Simulation summary

We ran DD-RSH-CAM on an interstitial nickel atom (Ni_{i}) in 2H-molybdenum disulfide (space group #194) and found that its distance from the Ni atom to its nearest neighbour, S (charge +2) is 2.43 Å, its distance from the Ni atom to its nearest neighbour, S (charge +1) is 2.18 Å and its distance from the Ni atom to its nearest neighbour, S (charge 0) is 2.18 Å.